- single phosphorus solute atom on a substitutional site 4.6 Å below the (100) surface of tungsten: rev-vdW-DF2 signed vertical distance of P above the clean slab's top atoms -4.62 Å, P displacement from the ideal lattice site 0.02 Å, distance between P and the closest W atom 2.68 Å, net Bader charge of P -0.78 e, maximal displacement magnitude among host atoms 0.04 Å